First-principles data

crystal, space group, system, method, specific surface energy [J m-2]
orthorhombic SiSe2, Ibam, (120) surface, r2SCAN+rVV10, 0.1
ZrCrMn, Pm, (110)-oriented surface, r2SCAN, 2.0
CsMgI3, P6_3/mmc, (30-31)-oriented surface, r2SCAN, 0.1
ordered MgSe0.8S0.2, R-3m, (10-17)-oriented surface, r2SCAN+rVV10, 0.7
Hf4Ni3P8, P-4m2, "(112) surface, no spin", r2SCAN, 1.4
EuZnGe, P6_3/mmc, (0001)-oriented surface, r2SCAN, 1.1
Ta2BC, Cmcm, (010)-oriented surface, r2SCAN, 2.0
Ba2CaO3, Fddd, (102) surface, r2SCAN, 0.5
Tl2BiSbTe4, R-3m, (01-18) surface, r2SCAN+rVV10, 0.3
hexagonal CuS, -, (0001)-oriented surface, r2SCAN, 0.5
P4O7Se, P2_1/c, (100)-oriented surface, r2SCAN+rVV10, 0.2
ZrTaN, P4/nmm, (210) surface, PBEsol, 2.5